DFT results

Crystal; System; Functional; Remark; Result
SiHCl3* → SiHCl2* + Cl* over RuSi(110) in the CsCl structure type, Ru/Si-terminated, carrying 2.1 TMM/nm²; 0.97 nm² cell, tmm: trimethylenemethane; harmonic transition-state theory on rev-vdW-DF2; "this method missed its lab check on clean surfaces' barriers; it may split as it lands"; "log₁₀ of the forward rate constant kf (s⁻¹) at 200 °C 5.3; log₁₀ of the forward rate constant kf (s⁻¹) at 300 °C 6.5; log₁₀ of the forward rate constant kf (s⁻¹) at 400 °C 7.3"
Ge self-diffusion along the Σ9 (221)[1-10] symmetric tilt grain boundary in diamond-cubic Ge; charge state 0; GGA-PBEsol; "not checked against measurements; a filled level lies in the conduction band, so the defect's own charge may not be the cell's"; self-interstitial migration barrier along [1-10] (Ge) 0.38 eV
SF6* on rutile SnO2(110) fluorinated with 4.7 on-top and 4.7 bridging F per nm²; intact molecule, surface coverage 0.78 nm^-2; r²SCAN+rVV10; -; "shortest nonbonded distance from F of the adsorbed species to Sn of the substrate surface 3.46 Å; maximum change in S–F bond length upon adsorption 0.009 Å"
α-cristobalite SiO2(101) with 4.9 single silanols per nm²; "band of the Si-O stretch of OH bonded to Si (mixed with the bend of OH bonded to Si; motion of the slab's own bonds; the lower in wavenumber of 2 such; one mode per cell) at the reacting site after the step O-SiMe3* + BCl3 → O-BCl2* + SiMe3Cl (earlier: SiMe3(NMe2) binds at O-H and loses NMe2 as HNMe2), 1.6 nm² cell"; rev-vdW-DF2; the product may have lower forms; mean bond distance of the stretching bonds 1.645 Å
non-crystalline LaAlO3; reaction Al-O + NH3 → Al-NH2 + H-O of one molecule with one Al-O bond, at a representative 1.79 Å Al–O bond, with the attacked Al coordinated by 4 O, and the leaving O by 2 Al and 1 La at 93° and 126° to that bond; r²SCAN on r²SCAN+rVV10 geometries; "not checked against measurements; a learned potential made the glass; other bonds change too; the search is unsure in glasses with a metal; includes a lasting rearrangement of the glass"; pre-reaction complex (PRC) formation energy from the free gas molecule and the empty glass host 1.32 eV
cubic diamond (C); Pt at a substitutional site, charge -2, spin 1, about C3v symmetry, nucleus: C with 4 C at 1.52 to 1.55 Å, 3.94 Å from the atom with the most spin, mean of 6 alike; HSE; the ground state is unsure; "isotropic HFCC for ¹³C 22.3 MHz; axial component b of the carbon-13 hyperfine tensor (A∥ = a + 2b) 1.53 MHz; N↑ − N↓ in the atom's Voronoi cell 0.028 electrons; s contribution to the site's PAW-sphere spin magnetisation 0.006 electrons; integrated p spin density inside the atomic PAW sphere 0.015 electrons"
single Mg atom on freestanding GaSe monolayer with one Se vacancy in the top Se layer; -; HSE06+rVV10 on r²SCAN+rVV10 geometries; "the same calculation in r2SCAN+rVV10 missed its lab check; may not be converged; a lower state that displaces an atom of the sheet isn't counted"; "−ΔE_ads at the most stable site, relative to the free atom 0.86 eV; energy at the most stable site relative to an adatom on the pristine sheet -0.66 eV"
SiGe (F-43m) with O on 1.56% of the Ge sites (3.7×10²⁰ cm⁻³); ordered alloy, periodic array of neutral dopants, at the undoped r2SCAN lattice, site symmetry mm2, no spin-orbit coupling; r²SCAN; not checked against measurements; cell volume times rms matrix element of the dopant potential between conduction states separated by 0.57 Å⁻¹ and lying 0.04 eV from the band edge 10 eV Å³